Computed values

Crystal & Symmetry & Case & Theory & Remark & Result & lab value \\
\hline
Li$_{3}$In$_{2}$ & R$\bar{3}$m & - & LAK & - & density of states within about 0.2 eV of the Fermi energy 0.202 states/eV per atom & - \\
C15 ZrFe$_{2}$ & - & - & RPBE & - & density of states within about 0.2 eV of the Fermi energy 0.771 states/eV per atom; spin polarisation in the vicinity of the Fermi level -18.43 %; highest spin moment of any atom 1.822 μB & ordered moment = 1.56 μB (MgCu2 type, for Fe) \\
hcp Y & P63/mmc & - & DFT-PBE & - & density of states within about 0.2 eV of the Fermi energy 2.003 states/eV per atom; average v$_{F}$ 2.658 10⁵ m/s & - \\
CsCl-type RuAl & - & - & LAK & - & density of states within about 0.2 eV of the Fermi energy 0.790 states/eV per atom; average v$_{F}$ 5.645 10⁵ m/s & - \\
CuPbAlAs$_{2}$ & Pmmm & - & PBE+D3(BJ) & - & density of states within about 0.2 eV of the Fermi energy 0.372 states/eV per atom & - \\
AlB$_{3}$N$_{2}$Sb$_{2}$ & Pmm2 & - & DFT-PBEsol & - & density of states within about 0.2 eV of the Fermi energy 0.325 states/eV per atom & - \\
TaMo2 & Fmmm & - & DFT-r2SCAN & - & density of states within about 0.2 eV of the Fermi energy 0.492 states/eV per atom; average v$_{F}$ 7.606 10⁵ m/s & - \\
ReSb4 & P-1 & -0.5% biaxial strain in the (100) plane & DFT-PBEsol & - & density of states within about 0.2 eV of the Fermi energy 0.359 states/eV per atom; strain energy per atom 0.632 meV/atom; average in-plane normal stress (+ tensile, − compressive) -0.788 GPa & - \\
Hf2AlB2 & Cmmm & - & AM05 & - & density of states within about 0.2 eV of the Fermi energy 0.271 states/eV per atom & - \\
LaHgAl$_{3}$ & I4mm & - & DFT (LDA) & doubtful & density of states within about 0.2 eV of the Fermi energy 0.402 states/eV per atom & - \\
MnCuAl$_{2}$ & P4/mmm & - & DFT-PBEsol & - & density of states within about 0.2 eV of the Fermi energy 0.419 states/eV per atom; average v$_{F}$ 4.522 10⁵ m/s; spin polarisation in the vicinity of the Fermi level -2.49 %; highest spin moment of any atom 2.219 μB & - \\
Ni$_{2}$Ga$_{3}$ & P$\bar{3}$m1 & - & DFT-PBEsol & - & density of states within about 0.2 eV of the Fermi energy 0.286 states/eV per atom & - \\
TaP & P$\bar{6}$m2 & - & DFT-PBEsol & - & density of states within about 0.2 eV of the Fermi energy 0.145 states/eV per atom; unscreened plasma energy averaged over polarisation directions 2.152 eV; c-axis unscreened plasma energy 2.545 eV; bulk resistivity × MFP, directional mean 49.63 10⁻¹⁶ Ω m²; (ρλ)_ab 58.03 10⁻¹⁶ Ω m²; ρλ along the c-axis 38.48 10⁻¹⁶ Ω m² & - \\
TiN & Fm$\bar{3}$m & at the lattice parameters of TiC & DFT-PBE & - & density of states within about 0.2 eV of the Fermi energy 0.443 states/eV per atom; average v$_{F}$ 6.801 10⁵ m/s & - \\
LaCu$_{2}$ & P6/mmm & under 1.5 GPa & DFT-PBE & - & density of states within about 0.2 eV of the Fermi energy 0.603 states/eV per atom; average v$_{F}$ 5.409 10⁵ m/s & - \\
MnNi$_{3}$ & P4/mmm & - & DFT-r2SCAN & not the ground state & density of states within about 0.2 eV of the Fermi energy 0.917 states/eV per atom; average v$_{F}$ 3.072 10⁵ m/s; spin polarisation in the vicinity of the Fermi level -66.62 %; highest spin moment of any atom 3.506 μB & MnNi3 (Cu3Au type, ordered, Pm-3m): ordered moment = 3.18 μB (for Mn, 298 K, neutron diffraction) \\